Calculated properties

compound  symmetry  system  method  DOS within ~0.4 eV of E<sub>F</sub> [states/eV per atom]
YAlSn<sub>2</sub>  P4/mmm  neutral Sn monovacancy (VSn), 32 atoms/cell  OFR2  0.473
TiAu4  C2/m  Ge substituting for Au, 1 in 24  HSE06  0.400